First-principles data

PET-OMat-S (machine-learned potential) run on Cd3Zn2Se2Te3 (space group Imm2), +1% biaxial strain in the (010) plane finished: E_strained − E_unstrained = 1.366 meV/atom, ⟨σ∥⟩ (tension positive) = 0.716 GPa